Within rVV10, Ni3SeO5 (R3, rhombohedral) (remark: doubtful: the cell and its end members may not have kept one structure) is found to have a ΔE_mix vs. P-3m1 NiO2 and P-3m1 NiSe2 of 95.49 meV per atom.